compound; space group; case; method; remark; result
Al2Au; Fm-3m, cubic; La on the Au site; DFT-r2SCAN; -; "Bader charge of La 1.39 e; magnetic moment of La 0 μB; relaxation volume 10.8 Å³; shortest La-Au distance 3.01 Å; shortest La-Al distance 3.14 Å"
La atom dissolved interstitially in amorphous W2C; -; relaxed from the largest voids, site-averaged; DFT-r2SCAN; a learned potential made the glass; "Bader charge of La (at rest) 1.31 e; Bader volume of La (at rest) 17.9 Å³; magnetic moment of La (at rest) 0 μB; distance from La to its nearest atom (at rest) 2.46 Å"
Cu; Fm-3m; cleavage through a sheet of La on Cu sites in the (100) plane, 3.92 La per nm² or 1 per 4 primitive cells of the plane, neutral cell, cut between atomic planes 1.79 Å apart, with La on the relaxed surface after cleaving; DFT-r2SCAN; -; "Bader charge of La 1.38 e; shortest La-Cu distance 2.794 Å; height of La above the outermost host atom 1.08 Å"
NiSi2; Fm-3m, cubic; La on the Ni site; DFT-r2SCAN; -; "Bader charge of La 1.24 e; magnetic moment of La 0 μB; relaxation volume 27.1 Å³; shortest La-Si distance 2.81 Å; shortest La-Ni distance 2.96 Å"
TiSi; Pnma; La migration by the vacancy mechanism, on Si's site, paired with a vacancy of Si, axes b < c < a; DFT-r2SCAN; in the lowest pair an atom of Ti has filled the Si vacancy and left its own site empty; "Bader charge of La (in the lowest state) 0.77 e; magnetic moment of La (in the lowest state) 0.09 μB; relaxation volume (in the lowest state) 11.9 Å³; shortest La-Ti distance (in the lowest state) 2.69 Å; shortest La-Si distance (in the lowest state) 2.97 Å"
AlOs; Pm-3m, cubic; La on the Al site; DFT-r2SCAN; -; "Bader charge of La 0.76 e; magnetic moment of La 0 μB; relaxation volume 13.0 Å³; shortest La-Os distance 2.67 Å; shortest La-Al distance 3.08 Å"